{"formula": "ZnSiN2", "sg": "#33", "case": "on the lattice of ZnGeN2", "xc": "HSE06@PBE", "calculated minimum direct energy gap [eV]": 4.040}